{"formula": "Ti2N", "sg": "#136", "case": "B_{i} center, most stable site, B taken from α-rhombohedral B", "xc": "RPBE on rescaled r2SCAN geometries", "remark": "not checked against measurements", "solution energy without ZPE correction [eV]": 0.59}